Calculated properties

PBEsol on HSE06 geometries gives In on Hf's site next to Sn on Hf's site in monoclinic HfO2 (P21/c) (charge 0, spin 1/2, about C1 symmetry, nucleus: Hf with 7 O at 2.03 to 2.21 Å, 2.14 Å from the atom with the most spin) (remark: a lower, rearranged state exists; the isotropic part lacks core polarization) an isotropic ¹⁷⁷Hf hyperfine coupling a of -12.8 MHz and an axial ¹⁷⁷Hf hyperfine coupling b (A∥ = a + 2b) of -0.39 MHz.